First-principles data

Formula & Case & Functional & Remark & Result \\
\hline
the reaction Ru(C2H5)Cp(CO)2* → Ru(cyclo[CCHCHCHCH])(C2H5)(CO)2* + H* on Ru(0001) precovered with 10.1 O per nm² & 1.59 nm² cell & harmonic transition-state theory on rev-vdW-DF2 & this method missed its lab check on clean surfaces' barriers; any barrier to entering the layer is left out; may be too fast, as any rise to the separated fragments isn't counted & log₁₀ of the reaction probability per gas-surface collision at 300 °C, without blocking by the layer -4.4 \\
decomposition of surface-bound MoO2I2 to surface-bound MoOI2 and oxygen adatom on Mo(111) & - & harmonic transition-state theory on optB88-vdW//rev-vdW-DF2 & the same calculation in rev-vdW-DF2 missed its lab check on barriers; it probably has a faster way to split & log10 of the reactive sticking coefficient at 300 °C 0.0 \\
Rh(CH2CHCH2)3* dissociation into Rh(CH2CHCH2)2* and CH2CHCH2* on H-precovered Rh(111) (5.1 H/nm²) & 1.57 nm² cell & harmonic transition-state theory on r2SCAN+rVV10//rev-vdW-DF2 & the same calculation in rev-vdW-DF2 missed its lab check on clean surfaces' barriers; any barrier to entering the layer is left out; only an estimate, as no saddle converged; the slab's lower magnetic state isn't used; may be too fast, as any rise to the separated fragments isn't counted & log₁₀ of the reaction probability per gas-surface collision at 300 °C, without blocking by the layer 0.0 \\